First-principles data

At the GGA-PBEsol level, Sn substituting for Al in Sc3InAl2N6 (space group Pmmm) (1 in 8) shows a ΔE_sub of 3.40 eV.